Calculated properties

amorphous InGaZnO4, O atom (bonded to 2 In, 1 Ga and 1 Zn; 2.72 Å from the defect) at an O vacancy (charge +2; the missing O was bonded to 1 In and 3 Zn; nearest metals Zn at 2.2 Å, In at 2.2 Å, Zn at 2.4 Å, Zn at 2.5 Å and Zn at 3.3 Å) | HSE06 on r2SCAN geometries (remark: such values missed their lab check; a learned potential made the glass) | ¹⁷O quadrupolar coupling constant C_Q -3.05 MHz